formula & system & method & remark & free-surface segregation energy from a substitutional site in bulk CoSi2 (negative if bound) (solute on the CoSi2 fracture surface) [eV] \\
\hline
arsenic substituting for Si at the coincidence-matched interface of Si-terminated CoSi2(111) and bcc Ta(110) & Γ = 1/1.22 atoms/nm², 5:8 interface supercell, twisted by 24.7°, Ta lattice strained 0.5% and -1.5% & r²SCAN & not checked against measurements; an idealized interface, with no sites tried inside the Ta; the conductor would break within itself first & -1.51 \\